First-principles data

Q: What does r²SCAN+rVV10 give for UCrSe4 [P2/m]?
A: The electron effective mass parallel to the layers is 3.2 m₀, the electron DOS effective mass is 5.9 m₀, the effective density of states for electrons at T = 300 K is 3.6e+20 cm^-3, the splitting between the lowest CB and the next like-spin CB is 0.00 eV, the effective mass of holes is 3.2 m₀ and the mh* (∥ layers) is 2.9 m₀.

Q: What does r²SCAN+rVV10 give for PuSI [Pmmn]?
A: The electron effective mass parallel to the layers is 4.0 m₀, the electron DOS effective mass is 5.8 m₀, the effective density of states for electrons at T = 300 K is 3.5e+20 cm^-3, the splitting between the lowest CB and the next like-spin CB is 0.00 eV, the energy of the opposite-spin conduction band minimum above the CBM is 1.40 eV and the effective mass of holes is 0.68 m₀.

Task: estimate the r²SCAN+U+rVV10 result for FeSb2F12 [P-1].
Answer: electron effective mass parallel to the layers 0.74 m₀, electron DOS effective mass 0.74 m₀, effective density of states for electrons at T = 300 K 1.6e+19 cm^-3, splitting between the lowest CB and the next like-spin CB 0.83 eV, effective mass of holes 41 m₀ and mh* (∥ layers) 28 m₀

Q: What does r²SCAN+rVV10 give for ThLi2Cl8 [C2/m]?
A: The electron effective mass parallel to the layers is 2.0 m₀, the electron DOS effective mass is 9.0 m₀, the effective density of states for electrons at T = 300 K is 6.7e+20 cm^-3, the energy offset of the second conduction band from the first is 2.02 eV, the effective mass of holes is 3.0 m₀ and the mh* (∥ layers) is 2.6 m₀.

Q: What does r²SCAN+rVV10 give for PtTeIBr [P21/m]?
A: The electron effective mass parallel to the layers is 0.32 m₀, the electron DOS effective mass is 0.75 m₀, the effective density of states for electrons at T = 300 K is 1.6e+19 cm^-3, the energy offset of the second conduction band from the first is 0.00 eV, the effective mass of holes is 0.52 m₀ and the mh* (∥ layers) is 0.54 m₀.

Task: estimate the r²SCAN+rVV10 result for C12H12NaO12Tb [C2221].
Answer: electron effective mass parallel to the layers 2.3 m₀, electron DOS effective mass 3.1 m₀, effective density of states for electrons at T = 300 K 1.4e+20 cm^-3, energy offset of the second conduction band from the first 0.52 eV, effective mass of holes 3.1 m₀ and mh* (∥ layers) 2.0 m₀

Task: estimate the r²SCAN+rVV10 result for C14H12CdN6O2S2 [P21/c].
Answer: electron effective mass parallel to the layers 6.8 m₀, electron DOS effective mass 6.4 m₀, effective density of states for electrons at T = 300 K 4.1e+20 cm^-3, energy offset of the second conduction band from the first 0.00 eV, effective mass of holes 10 m₀ and mh* (∥ layers) 6.9 m₀

Q: What does r²SCAN+rVV10 give for stannous sulfate [Pnma]?
A: The electron effective mass parallel to the layers is 1.1 m₀, the electron DOS effective mass is 1.5 m₀, the effective density of states for electrons at T = 300 K is 4.7e+19 cm^-3, the energy offset of the second conduction band from the first is 0.00 eV, the effective mass of holes is 1.7 m₀ and the mh* (∥ layers) is 2.6 m₀.